Calculated properties

| Formula | Space group | System | experimental value | Functional | Remark | Result |
|---|---|---|---|---|---|---|
| LaYPd5Zn5 | P3m1 | neutral Zn-on-Pd antisite (next to 3 La, 3 Pd and 6 Zn), 36-atom cell | - | PBE | - | N(E) within ~0.4 eV of EF 0.427 states/eV per atom |
| manganese(II) chloride | C2/m, no. 12 | - | - | rVV10 | - | largest single-site spin moment (m_max) 4.340 Bohr magnetons |
| tantalum | - | (001)-oriented film, about 13 Å thick | - | PBE | - | N(E) within ~0.2 eV of EF 0.958 states/eV per atom |
| MgAu2SiS4 | Pmn21 | sheet, 2 layers | - | LDA | - | electron affinity (EA) 3.82 eV |
| PbSnSe₂ | P4/nmm, no. 129 | - | - | PBE | - | mean atomic volume 29.0 Å3/atom |
| half-Heusler HfNiSn | F-43m | Sb substituting for Sn, 1 in 8 | - | LDA | - | energy of substitution -0.03 eV |
| α-quartz SiO2 | P3221 | (0001) surface, 9.1 Å film | SiO2 (quartz, P3121): mean surface energy 0.78 J/m² (powder) | PET-OMat-S (machine-learned potential) | - | E_surf 2.24 J m⁻² |
| HfTaNbC₃(010) | Imm2, no. 44 | 4.5 Å film | - | WC | doubtful: it includes the strain energy of another functional's geometry | E_surf 2.08 J m⁻² |